Computed values

r2SCAN meta-GGA predicts that ZnNiRhHf(100) (#119) (film thickness 6.0 Å) has an average nearest-neighbor distance of 2.592 Å, a film thickness (nucleus to nucleus) of 4.324 Å and a shortest interatomic distance d_min of 2.545 Å.
HSE06+D3(BJ) gives an atomically thin sheet of SnZrS4 (#12) (1L) a calculated band gap of 2.18 eV.